Simulation summary

crystal & case & theory & remark & result \\
\hline
isolated neutral F–La atom pair & lowest state found, V(r)/(Z_1Z_2e²/4πε_0r) & scalar-relativistic r2SCAN & not checked against measurements; r2SCAN's free La atom has a configuration that isn't the lowest in CCSD(T) & interatomic screening function at 0.8 Å separation 0.0215; interatomic screening function at 0.9 Å separation 0.0141; interatomic screening function at 1 Å separation 0.00899; interatomic screening function at 1.1 Å separation 0.00558; interatomic screening function at 1.2 Å separation 0.00331; interatomic screening function at 1.3 Å separation 0.00176 \\
an isolated pair of neutral Pd and Sn atoms & lowest electronic state found, the interaction energy over the bare nuclei's repulsion & scalar-relativistic r2SCAN & not checked against measurements & interatomic screening function at 0.35 Å separation 0.0931; interatomic screening function at 0.4 Å separation 0.0734; interatomic screening function at 0.45 Å separation 0.0596; interatomic screening function at 0.5 Å separation 0.0493; interatomic screening function at 0.6 Å separation 0.0337; interatomic screening function at 0.7 Å separation 0.0225 \\